crystal & space group & case & theory & remark & result & lab value \\
\hline
BeZnPb$_{2}$As$_{4}$ & I$\bar{4}$2m, #121 & - & WC & - & calculated E$_{gap}$ 0.0 eV & - \\
Ti$_{2}$TaB$_{6}$ & P6/mmm, #191 & - & MACE-MPA-0 (machine-learned potential) & without LO-TO splitting & highest-frequency Γ mode without LO–TO splitting 900 1/cm & - \\
Sc2RuPt & P4/mmm & +3% biaxial strain in the (100) plane & r2SCAN & - & E$_{strain}$ 27.49 meV atom⁻¹; average of the two in-plane principal stresses (tension taken as positive) 8.550 GPa & - \\
Al4As3Bi & P-43m & - & PBEsol & - & lowest zone-center optical phonon frequency (negative if imaginary) 63.76 1/cm & - \\
Sc$_{2}$Co$_{3}$Ga & R$\bar{3}$m, #166 & -0.5% uniaxial strain along [1-100] & PBEsol & without LO-TO splitting & highest-frequency Γ mode without LO–TO splitting 352 1/cm & - \\
ScPtPdIn & F$\bar{4}$3m, #216 & -1.2% biaxial strain in the (111) plane & r²SCAN+SOC & - & density of electronic states g(E) within roughly 0.2 eV on either side of the Fermi level 0.450 states/eV per atom; average Fermi velocity 6.797 10⁵ m/s; E$_{strain}$ 4.191 meV atom⁻¹; average of the two in-plane principal stresses (tension taken as positive) -3.237 GPa & - \\
Sc$_{6}$O & P$\bar{3}$1m, #162 & -3% uniaxial strain along [0001] & HSE06 & without LO-TO splitting & highest-frequency Γ mode without LO–TO splitting 352 1/cm & - \\
Ca$_{2}$CrMoO$_{8}$ & I$\bar{4}$m2, #119 & - & PET-OMAD-S (machine-learned potential) & - & V/N 14 Å^3/atom & - \\
TiIrAgGa & F$\bar{4}$3m, #216 & - & r2SCAN & - & density of electronic states g(E) within roughly 0.2 eV on either side of the Fermi level 0.799 states/eV per atom; average Fermi velocity 3.049 10⁵ m/s; Drude plasma energy ħω_p averaged over directions 3.907 eV; bulk resistivity × MFP, directional mean 11.15 10⁻¹⁶ Ω m² & - \\
EuMn2As2 & P-3m1 & - & SOGGA & not the ground state & net magnetization 2.2 Bohr magnetons per atom & - \\
calcium oxide & - & +1.5% uniaxial strain along [110] & LDA & - & calculated smallest valence-to-conduction band gap at the same k-point 3.756 eV & unstrained CaO (NaCl structure, Fm-3m): smallest direct gap = 6.88 eV (2 K, at X) \\
InAl$_{3}$P$_{4}$ & P$\bar{4}$m2, #115 & - & r2SCAN & - & a 3.941 angstrom; lattice parameter c 11.17 angstrom; mass density 3.061 g/cm³; mean nearest-neighbor separation 2.395 angstrom; shortest In–X distance (X in the first shell) 2.524 angstrom; maximum first-shell bond length around indium 2.524 angstrom & - \\